formula	space group	case	method	remark	result
ordered AlP<sub>0.5</sub>As<sub>0.5</sub>	Pmc2<sub>1</sub>	under uniaxial strain of +1.5% in the [100] direction, other dimensions fixed	r2SCAN meta-GGA	-	strain energy per atom 2.276 meV/atom; uniaxial stress (+ tensile, − compressive) 2.229 GPa
LaAlCO	R-3m	-	DFT (PBEsol)	-	B<sub>0</sub> 138 GPa
ordered AlAs<sub>0.5</sub>Sb<sub>0.5</sub>	Pmm2	cell parameters taken from Ga<sub>2</sub>AsSb	r2SCAN meta-GGA	-	mean nearest-neighbour distance 2.516 Å; avg. NN distance at the Al site (4 neighbors) 2.558 Å
TiVCSi	P-3m1	-	DFT (PBEsol)	without LO-TO splitting	maximum zone-center phonon frequency (no LO-TO splitting) 684 cm-1
Al2Si2TeS	P2/m	-	optPBE-vdW	-	calculated band gap E<sub>g</sub> 1.20 eV
SnAs	P6<sub>3</sub>/mmc	-	r2SCAN meta-GGA	doubtful	mean Fermi speed 10.36 10⁵ m/s
Zr2V3Al	R-3m	-	SevenNet-0 (machine-learned potential)	-	ΔE<sub>f</sub> -0.10 eV per atom
Ga<sub>3</sub>AlN<sub>3</sub>P	R3m	+2% (0001) biaxial strain	DFT (PBEsol)	-	calculated band gap E<sub>g</sub> 0.35 eV